DFT results

The reaction O-Ni(acac)* + HCOOH → O-Ni(O2CH)* + Hacac (co-reactant's ligand exchange; following O-H* + Ni(acac)2 → O-Ni(acac)* + Hacac; the grafted Ni is bonded to one O and one OH of the surface) on α-cristobalite SiO₂(101) surface with a single-silanol density of 4.9 nm⁻² (1.63 nm² cell) was studied in HSE06-D3(BJ)//r2SCAN+rVV10 (remark: not checked against measurements), where its adsorption energy before reaction (negative if bound) equals -1.16 eV, its reaction energy (from the separated reactants to the separated products) equals 0.78 eV, its reaction energy (from the separated reactants to the separated products, at the best site found) equals 0.55 eV, its reaction energy (from the separated reactants to the adsorbed products, before desorption) equals -0.22 eV and its desorption energy of the gaseous product equals 1.00 eV.